Computed values

r2SCAN meta-GGA gives B in an interstitial position (B_i) in cubic Y2O3 in Ia-3 (remark: the spin is unsure; a lower state may be missing; this charge state isn't settled) an on-site magnetic moment of B in the -2 charge state, integrated over the PAW sphere of 0.20 Bohr magnetons.